{"compound": "AcPd2Al", "space_group": "Cmcm, No. 63", "method": "r2SCAN", "net magnetic moment μ [μB per atom]": 0.00}
{"compound": "SrPdGa", "space_group": "Pnma, No. 62", "method": "r2SCAN", "net magnetic moment μ [μB per atom]": 0.00}
{"compound": "CaCuBi", "space_group": "P63/mmc, No. 194", "method": "PBE", "net magnetic moment μ [μB per atom]": 0.00}
{"compound": "CaYAlO4", "space_group": "I4mm, No. 107", "method": "r2SCAN", "net magnetic moment μ [μB per atom]": 0.00}
{"compound": "GeSi10N12", "space_group": "I-43m", "method": "r2SCAN", "net magnetic moment μ [μB per atom]": 0.00}
{"compound": "ThAuSn", "space_group": "P63mc, No. 186", "method": "r²SCAN+rVV10", "net magnetic moment μ [μB per atom]": 0.00}
{"compound": "SrRh2P2", "space_group": "I4/mmm, No. 139", "method": "PBE", "net magnetic moment μ [μB per atom]": 0.00}
{"compound": "Hf6Hg4C5", "space_group": "R-3m, No. 166", "method": "r2SCAN", "net magnetic moment μ [μB per atom]": 0.00}
{"compound": "Hf2CS MAX phase", "method": "r²SCAN+rVV10", "net magnetic moment μ [μB per atom]": 0.00}
{"compound": "LiNiN", "space_group": "Pmma, No. 51", "method": "r²SCAN+rVV10", "net magnetic moment μ [μB per atom]": 0.00}
{"compound": "ordered Sr0.25Ca0.75O", "space_group": "Cmmm, No. 65", "method": "r2SCAN", "net magnetic moment μ [μB per atom]": 0.00}
{"compound": "K2Na3La3O7", "space_group": "R3m, No. 160", "method": "r2SCAN", "net magnetic moment μ [μB per atom]": 0.00}